{"formula": "TMS-functionalized α-cristobalite SiO2(101) with 2.4 O-TMS and 2.4 OH per nm²", "case": "C atom (in a molecule with no bond to the surface; bonded to N and 3 C; one of 2 alike) of intact adsorbed Mo(NtBu)2(NMe2)2, surface coverage 0.61 nm⁻²", "xc": "HSE06 ΔSCF on r²SCAN+rVV10 geometries", "remark": "its lab check passed, but had no case like this; one of several forms of this termination", "C 1s core-level binding energy (CLBE, from the surface's pre-adsorption vacuum level, aligned to one measured peak) [eV]": 290.40}
{"formula": "clean Pt(111)", "case": "C atom (in CH3; bonded to 3 H, and to Pt of the surface) of reacted SiMe3(NHSiMe3) (split into C5H16NSi2 (on Pt) and CH3 (on Pt)), surface coverage 0.94 nm⁻²", "xc": "r²SCAN ΔSCF on r²SCAN+rVV10 geometries", "remark": "its lab check passed, but had no case like this; other products may be lower", "C 1s core-level binding energy relative to E_F (calibrated against one experimental peak) [eV]": 283.23}
{"formula": "ZrO2(-111) (monoclinic, clean surface)", "case": "C atom (bonded to H, 2 C and Mg; one of 3 alike) of intact adsorbed MgCp2, surface coverage 0.75 nm⁻²", "xc": "r²SCAN ΔSCF on r²SCAN+rVV10 geometries", "remark": "its lab check passed, but had no case like this; partly dissociated, with a bond stretched by over 18%", "C 1s core-level binding energy (CLBE, from the surface's pre-adsorption vacuum level, aligned to one measured peak) [eV]": 289.15}
{"formula": "clean NiSi(010) (Pnma setting, b the shortest axis)", "case": "C atom (bonded to 3 H and C; one of 8 alike) of intact adsorbed Ti(OiPr)4, surface coverage 0.44 nm⁻²", "xc": "RPBE ΔSCF on r²SCAN+rVV10 geometries", "remark": "its lab check passed, but had no case like this; the thin slab distorts; the surface is metastable, as it has a lower form; partly dissociated, with a bond stretched by over 18%", "C 1s core-level binding energy relative to E_F (calibrated against one experimental peak) [eV]": 285.33}
{"formula": "bare Cu(111)", "case": "C atom (bonded to 3 H and O; one of 4 alike) of intact adsorbed Si(OMe)4, coverage 1.14 per nm²", "xc": "PBEsol ΔSCF on r²SCAN+rVV10 geometries", "remark": "its lab check passed, but had no case like this; the hole is probably overscreened in this small cell", "C 1s core-level binding energy relative to E_F (calibrated against one experimental peak) [eV]": 286.79}
{"formula": "bare (0001)-oriented β-Si3N4 surface", "case": "C atom (bonded to H, 2 C and Pt; one of 2 alike) of intact adsorbed Pt(MeCp)Me3, surface coverage 0.67 nm⁻²", "xc": "PBEsol ΔSCF on r²SCAN+rVV10 geometries", "remark": "its lab check passed, but had no case like this; the surface is metastable, as it has a lower form; partly dissociated, with a bond stretched by over 18%; at best metastable, as a reacted form is lower", "C 1s core-level binding energy (CLBE, from the surface's pre-adsorption vacuum level, aligned to one measured peak) [eV]": 290.22}
{"formula": "hydroxyl-terminated α-Al2O3(0001) at a bridging OH coverage of 15.3 nm⁻²", "case": "C atom (in a molecule with no bond to the surface; bonded to N and 3 C; one of 2 alike) of intact adsorbed W(NtBu)2(NMe2)2, surface coverage 0.73 nm⁻²", "xc": "PBEsol ΔSCF on r²SCAN+rVV10 geometries", "remark": "its lab check passed, but had no case like this", "C 1s core-level binding energy (CLBE, from the surface's pre-adsorption vacuum level, aligned to one measured peak) [eV]": 290.42}
{"formula": "pristine MgO(100)", "case": "C atom (bonded to 3 H and C; one of 4 alike) of intact adsorbed SiH2(NEt2)2, surface coverage 0.57 nm⁻²", "xc": "PBEsol ΔSCF on r²SCAN+rVV10 geometries", "remark": "its lab check passed, but had no case like this", "C 1s core-level binding energy (CLBE, from the surface's pre-adsorption vacuum level, aligned to one measured peak) [eV]": 289.50}
{"formula": "surface-fluorinated bixbyite Y2O3(111) (3.1 F_br/nm²)", "case": "C atom (in C3H9Si; bonded to 3 H and Si; C-Si 1.85 Å) of reacted SiMe3Cl (split into C3H9Si (on O) and Cl (on Y)), surface coverage 0.52 nm⁻²", "xc": "r²SCAN ΔSCF on r²SCAN+rVV10 geometries", "remark": "its lab check passed, but had no case like this; other products may be lower", "C 1s core-level binding energy (CLBE, from the surface's pre-adsorption vacuum level, aligned to one measured peak) [eV]": 288.97}
{"formula": "bare diamond(100), with symmetric dimers (2×1)", "case": "surface C atom (bonded to 3 C, and to Mo of the adsorbate; level with the adsorbate-free surface's top heavy atom; one of 2 alike) beside intact adsorbed MoO2Cl2, coverage 0.99 per nm²", "xc": "PBEsol ΔSCF on r²SCAN+rVV10 geometries", "remark": "its lab check passed, but had no case like this; partly dissociated, with a bond stretched by over 18%", "C 1s core-level binding energy (CLBE, from the surface's pre-adsorption vacuum level, aligned to one measured peak) [eV]": 289.86, "C 1s binding energy shift relative to the substrate peak [eV]": -1.20}
{"formula": "clean Pd(111)", "case": "C atom (bonded to O and Mo, and to Pd of the surface; one of 2 alike) of intact adsorbed Mo(CO)6, surface coverage 0.95 nm⁻²", "xc": "RPBE ΔSCF on r²SCAN+rVV10 geometries", "remark": "its lab check passed, but had no case like this; at best metastable, as a reacted form is lower", "C 1s core-level binding energy relative to E_F (calibrated against one experimental peak) [eV]": 285.60}
{"formula": "bare (010)-oriented β-Ga2O3 surface", "case": "C atom (in CH3; bonded to 3 H, and to Ga of the surface) of reacted AlMe3 (split into C2H6Al (on Ga and O) and CH3 (on Ga)), surface coverage 0.73 nm⁻²", "xc": "HSE06 ΔSCF on r²SCAN+rVV10 geometries", "remark": "its lab check passed, but had no case like this; the surface is metastable, as it has a lower form; other products may be lower", "C 1s core-level binding energy (CLBE, from the surface's pre-adsorption vacuum level, aligned to one measured peak) [eV]": 289.27}
{"formula": "bare bixbyite In2O3(111)", "case": "C atom (bonded to 3 H and N; C-N 1.44 Å) of intact adsorbed HfCp(NMe2)3, coverage 0.56 per nm²", "xc": "HSE06 ΔSCF on r²SCAN+rVV10 geometries", "remark": "its lab check passed, but had no case like this; at best metastable, as a reacted form is lower", "C 1s core-level binding energy (CLBE, from the surface's pre-adsorption vacuum level, aligned to one measured peak) [eV]": 290.43}
{"formula": "clean C54-TiSi2(001)", "case": "C atom (bonded to 3 F, and to Si of the surface) of intact adsorbed CF3, surface coverage 0.64 nm⁻²", "xc": "RPBE ΔSCF on r²SCAN+rVV10 geometries", "remark": "its lab check passed, but had no case like this; the thin slab distorts; the surface is metastable, as it has a lower form", "C 1s core-level binding energy relative to E_F (calibrated against one experimental peak) [eV]": 290.42}
{"formula": "OH-terminated amorphous InGaZnO4 (6.9 OH nm⁻²)", "case": "C atom (in C6H17HfN2O; bonded to 3 H and C; one of 2 alike) of the adsorbed product of the step O-Hf(NEtMe)3* + H2O → O-Hf(NEtMe)2(OH)* + HNEtMe (earlier: Hf(NEtMe)4 binds at O-H and loses NEtMe as HNEtMe), surface coverage 0.86 nm⁻²", "xc": "r²SCAN ΔSCF on r²SCAN+rVV10 geometries", "remark": "its lab check passed, but had no case like this; one small patch, and a learned potential made the glass; the surface is metastable, as it has a lower form; the product may have lower forms", "C 1s core-level binding energy (CLBE, from the surface's pre-adsorption vacuum level, aligned to one measured peak) [eV]": 289.00}
{"formula": "hydroxylated hexagonal La2O3(0001), with 10.0 OH per nm²", "case": "C atom (in C6H6N; bonded to N and 2 C) of the adsorbed product of the step OH* + aniline → NHPh* + H2O, coverage 0.83 per nm²", "xc": "PBEsol ΔSCF on r²SCAN+rVV10 geometries", "remark": "its lab check passed, but had no case like this; one of several forms of this termination; the surface is metastable, as it has a lower form; the product may have lower forms; a little less sure, as it converged slowly", "C 1s core-level binding energy (CLBE, from the surface's pre-adsorption vacuum level, aligned to one measured peak) [eV]": 289.32}